Computed values

formula & space group & functional & result \\
\hline
CuAlAt$_4$ & #82 & r2SCAN+rVV10 & splitting of the top two valence bands 0.00 eV \\
Ca2Mg2Pd15 & R-3m & r2SCAN & 3d-projected local density of states at the Fermi level per eV per calcium atom 0.13; 4d-projected local density of states at the Fermi level per eV per palladium atom 1.02 \\